Simulation summary

With r2SCAN+rVV10, we obtain for C16H12N2O (P1) a mean C Bader volume of 10.4 Å³, a mean H Bader volume of 6.7 Å³, a mean O Bader volume of 12.8 Å³ and a mean N Bader volume of 23.5 Å³.